{"formula": "an O vacancy with added SH near the interface of amorphous HfO2 on amorphous In2O3", "case": "0.6 Å into the amorphous In2O3 from interface 1", "xc": "HISS", "remark": "one site in one model; one charge is only metastable; the glass itself may hold the carrier; the passivant doesn't stay bonded at the defect; includes a wider rearrangement of the stack; the same calculation in HSE06 missed its lab check", "defect level (+3/+2) above EV of a-In2O3 [eV]": 3.59}